When Au on Si's site next to interstitial H in diamond cubic Si in Fd-3m (charge 0, spin 1, about Cs symmetry, nucleus: Si with 1 H at 1.69 Å, 3 Si at 2.33 to 2.35 Å and 1 Au at 2.55 Å, 2.55 Å from the atom with the most spin) is calculated with DD-PBE0 on HSE06 geometries (remark: the ground state is unsure), the Voronoi spin population of the atom is 0.092 electrons.